Calculated properties

Q: What does RPBE ΔSCF on r²SCAN+rVV10 geometries give for a surface Ru atom (bonded to 9 Ru, and to F of the adsorbate; level with the adsorbate-free surface's top heavy atom; one of 3 alike) beside intact adsorbed HfF4 on clean Ru(0001) surface (areal coverage of 0.99 per square nanometer) (remark: its lab check passed, but had no case like this)?
A: The core-level Ru 3d5/2 binding energy (from the Fermi level, calibrated to one measured line) is 279.82 eV and the core-level Ru 3d5/2 binding-energy shift (relative to the substrate's own line) is -0.18 eV.

Q: What does RPBE ΔSCF on r²SCAN+rVV10 geometries give for a surface Ru atom (bonded to 6 Al and 4 Ru, and to Ti of the adsorbate; 0.1 Å below the adsorbate-free surface's top heavy atom) beside reacted TiCl4 (split into Cl3Ti (on Al and Ru) and Cl (on Al and Ru)) on bare RuAl(110) (coverage 1.00 per nm²) (remark: its lab check passed, but had no case like this; its calibration, in a metal, may not carry over; other products may be lower)?
A: The core-level Ru 3d5/2 binding energy (from the Fermi level, calibrated to one measured line) is 279.16 eV.